Calculated properties

Calculations on Co3Nb (P6_3mc) with BEEF-vdW yield a Nb spin moment of 0.36 μB and a Co spin moment of 1.56 μB.
With optB86b-vdW, we obtain for C14 Mn2Nb a Nb spin moment of 0.01 μB and a Mn spin moment of 0.71 μB.
Calculations on AuNb3 (Pm-3n) with OFR2 yield a Nb spin moment of 0.00 μB.
With BLYP, we obtain for C14 Fe2Nb a Nb spin moment of 0.12 μB and a Fe spin moment of 1.69 μB.
With r2SCAN-L, we obtain for Cr3Si-type AlNb3 a Nb spin moment of 0.00 μB.
With r2SCAN+D4, we obtain for lacunar spinel Nb4GaS8 a Nb spin moment of 0.00 μB.
With LDA, we obtain for FeNbSb half-Heusler a Nb spin moment of 0.00 μB and a Fe spin moment of 0.00 μB.